First-principles data

r²SCAN gives Si: the Si(001) surface with 3 Ge and 1 Si added, structure c993c0 an energy relative to the initial configuration of -1.63 eV.